With PBEsol, we obtain for the V_N^{×} defect (site 3 of 3) in hexagonal Ta3W2N5 in P-6m2 (40 atoms per supercell, pure elements as reference) a defect formation energy of 3.9 eV.
With HSE06, we obtain for a rhombohedral Ag2CuAl2(10-11) slab in R-3m (9.9 Å slab) (remark: doubtful: it includes the strain energy of another functional's geometry) an E_surf of 1.0 J m⁻².
With PET-OMAD-S (machine-learned potential), we obtain for the Cd_Al defect (site 4 of 5) in trigonal Ti4CuAl5 in P3m1 (1 out of 20) a substitution energy E_sub of 0.7 eV.
Calculations on the Pd_Ni defect in orthorhombic NiSi in Pmmn (1 out of 16) with r²SCAN yield a lattice parameter a of 2.979 Å, a unit cell dimension b of 3.293 Å, a cell parameter along the c axis of 4.692 Å, an average bond length at the dopant site (6 nearest neighbors) of 2.447 Å and a relative change in mean atomic volume of 1.751 %.
Calculations on an orthorhombic V2Rh3(010) slab in Immm (7.1 Å slab) with optB88-vdW yield a WF of 4.9 eV.
With PBEsol, we obtain for triclinic Mo3ScCo8 in P1 (short dopant–dopant distance) (remark: doubtful: the cells may be in different spin or electronic states, so their differences needn't come from the stated change) an E_int of the pair (< 0 for attraction) of 0.028 eV.
With HISS, we obtain for a rhombohedral Ag6Al(0001) slab in R-3 (7.0 Å slab) (remark: doubtful: it includes the strain energy of another functional's geometry) an E_surf of 0.9 J m⁻².
With vdW-DF-C09, we obtain for B substituting for C in Hf2TlC in P63/mmc (1 in 8) (remark: doubtful: it includes the strain energy of another functional's geometry) a substitution energy E_sub of 1.1 eV.
Calculations on monoclinic Ru10CuRh5Pt4 in Cm (middle dopant–dopant configuration) with HSE06 yield an average DOS within approximately ±0.4 eV of the Fermi level of 0.850 states/eV per atom.
Calculations on monoclinic Ba5SrSO5 in Cm with PBE0-1/3+SOC yield a calculated bandgap energy of 5.2 eV.
With TASK, we obtain for stannite Cu2HgGeS4 a median of the optical transition energies of 4.790 eV.
Calculations on monoclinic InAl4P2Sb3 in Cm with HSE06 yield a ρ_calc of 4.110 g cm⁻³, a ⟨d_NN⟩ of 2.511 Å, a lattice parameter a of 13.87 Å, a unit cell dimension b of 4.207 Å, a cell parameter along the c axis of 10.33 Å and a β (conventional cell) of 119.4 °.